Calculated properties

compound; space group; case; functional; surface energy [J/m²]
ThCr2Si2-type SrCo2Si2; I4/mmm; (001) surface, no spin; DFT (PBE); 1.06
TaRu3C; Pm-3m; (210) surface; r2SCAN meta-GGA; 2.17
Ba2CuO2I; R-3m; (0001) surface; r2SCAN+rVV10; 0.52
Be4P6N12Se; I-43m; (100) surface; r2SCAN meta-GGA; 2.71
SrB4O7; Pmn21; (010) surface; r2SCAN meta-GGA; 0.91
Zr5CuSn3; P6_3/mcm; (10-10) surface; r2SCAN meta-GGA; 1.44
BaHo2PdO5; P4/mbm; (110) surface; r2SCAN meta-GGA; 1.53
CuTcO4; I-4; (112) surface; r2SCAN+rVV10; 0.35